DFT results

We ran SOGGA11 on an Au(Ag)⁰ center in Ag2Au10Ca (P-1) (26-atom cell, from the pure elements) (remark: doubtful: it includes the strain energy of another functional's geometry) and found that its energy of formation is -0.1 eV. We ran HSE on a Ba(Ca)⁰ center in CaBaSb (P4/nmm) (24-atom cell, from the pure elements) (remark: doubtful: it includes the strain energy of another functional's geometry) and found that its energy of formation is 0.4 eV. When a v(Ge)⁰ center (site 2 of 2) in CuBa2Ge3 (Fmmm) (24-atom cell, from the pure elements) is calculated with GGA-PBEsol, the energy of formation is 1.9 eV. We ran MS-B86bl on a neutral W-on-Nb antisite in TaNb2WS8 (Imm2) (24-atom cell, from the pure elements) (remark: doubtful: it includes the strain energy of another functional's geometry) and found that its energy of formation is 0.8 eV.